Q: What does HSE06 give for an N vacancy near the interface of SiO2 on Si3N4 (1.8 Å into the amorphous Si3N4 from interface 1, at a site bonded to 3 Si) (remark: one site in one model; the defect moves or rebonds away from this site; this method missed its lab check)?
A: The transition level above valence band of amorphous Si3N4 (+1/-1) is 2.40 eV, the transition level below conduction band of amorphous Si3N4 (+1/-1) is 2.04 eV, the transition level above valence band of amorphous SiO2 (+1/-1) is 4.82 eV and the transition level below conduction band of amorphous SiO2 (+1/-1) is 2.65 eV.